HSE06 predicts that ordered Hg0.75Zn0.25S (No. 38) has a calculated Eg of 0.92 eV.
r2SCAN predicts that Bi2InO4F (C2/m) (+1.6% biaxial strain in the (001) plane, other dimensions held) has a calculated Eg of 2.64 eV.
HSE06 gives Cu3Cd2AsO6 (No. 12) a calculated Eg of 1.47 eV.
r2SCAN predicts that InB4N5 (No. 44) has a calculated Eg of 2.33 eV.
HSE06 predicts that NbPt5Cu2 (No. 139) has a calculated Eg of 0.00 eV.
PBEsol gives HfRh (P4/mmm) a calculated Eg of 0.00 eV. In the lab, HfRh (phase not stated) shows a band gap of 0 eV (a metal, no gap).
vdW-DF3-opt2 predicts that ordered TaMo0.5W0.5SiC3 (No. 8) (-1.2% biaxial strain in the (001) plane) has a calculated Eg of 0.00 eV.
DD-r²SCANH predicts that tricalcium aluminate (No. 139) has a calculated Eg of 5.75 eV.
B3PW91 gives Al2SnI6 (R3) (on the lattice of Ga2SnI6) a calculated Eg of 3.20 eV.
HSE06 predicts that Sc6Zn4CdSi (No. 65) has a calculated Eg of 0.00 eV.
PBE0 predicts that CuInBr4 (No. 12) has a calculated Eg of 1.95 eV.
r²SCAN+D3(BJ) predicts that C10H8N2S2 (P21/c) (at 1.5 GPa) has a calculated Eg of 2.77 eV.